Computed values

r2SCAN+rVV10 gives polar Pca2₁ HfO2 containing Sr on 3.12% of cation sites together with compensating O-site vacancies on 1.56% of O sites (epitaxially strained to the (001) plane of the polar phase at -3% biaxial strain, in its own lowest-energy orientation, single Hf31SrO63 SQS) an effective coordination number of Sr of 6.1, a mean bond length of Sr of 2.429 Å, an effective coordination number of Hf of 6.7, a mean bond length of Hf of 2.120 Å, an effective coordination number of O of 3.4 and a mean bond length of O of 2.120 Å.